First-principles data

* non-crystalline Hf–Al–Zr–O–N (25.5 at.% Hf, 7.5 at.% Al, 4.5 at.% Zr, 45 at.% O and 17.5 at.% N): r2SCAN+rVV10 (remark: a learned potential made the glass; this method failed its lab check; its conductivities tend to be low) Allen-Feldman thermal conductivity (100 K) 0.392 W/(m K), Allen-Feldman thermal conductivity (150 K) 0.546 W/(m K), Allen-Feldman thermal conductivity (200 K) 0.668 W/(m K), Allen-Feldman thermal conductivity (250 K) 0.760 W/(m K), Allen-Feldman thermal conductivity (400 K) 0.915 W/(m K), Allen-Feldman thermal conductivity (500 K) 0.964 W/(m K)